First-principles data

Nb5Mo in P4/mmm | r2SCAN+rVV10 | bulk modulus B: 192 GPa
Hf5BSb3 in P63/mcm | DFT (r2SCAN) | bulk modulus B: 132 GPa
orthorhombic Pd3Cu13 in Amm2, No. 38 | DFT (r2SCAN) | bulk modulus B: 167 GPa
monoclinic Ag2HgGeSe2S2 in C2, No. 5 | DFT (r2SCAN) | bulk modulus B: 48 GPa
KTaO3 in Pnma | DFT (r2SCAN) | bulk modulus B: 79 GPa [measured: KTaO3 (cubic perovskite, Pm-3m): bulk modulus = 235 GPa (adiabatic)]
Ni15CuSi24 in P3m1 | DFT (r2SCAN) | bulk modulus B: 169 GPa
rhombohedral Ba2PbB6O12 in R-3, No. 148 | DFT (r2SCAN) | bulk modulus B: 50 GPa
rhombohedral Cs6SI4 in R-3c, No. 167 | r2SCAN+rVV10 | bulk modulus B: 10 GPa
CaRh in Pm-3m | DFT (r2SCAN) | bulk modulus B: 77 GPa
orthorhombic CaNbO3 | DFT-PBEsol | bulk modulus B: 176 GPa
tetragonal Cu3Ag4 in I4/mmm, No. 139 | DFT (r2SCAN) | bulk modulus B: 120 GPa
tetragonal Gd2RuGa4Sn2 in I4/mmm, No. 139 | DFT (r2SCAN) | bulk modulus B: 80 GPa